1. clean (100)-oriented TiN surface, reaction HfCl4 → HfCl3* + Cl* at a full inhibitor layer of acetylacetone (enol) (bound by Hacac → C5H7O2* + ½ H2; 3.4 per nm²), less one molecule per cell,, surface cell area 1.78 nm²: r2SCAN+rVV10 Bader charge of the reacting Ti atom at the transition state 1.88 e, Bader charge of the reacting N atom at the transition state -1.85 e, Bader charge of the reacting Hf atom at the transition state 2.50 e, Bader charge of the reacting Cl atom at the transition state -0.74 e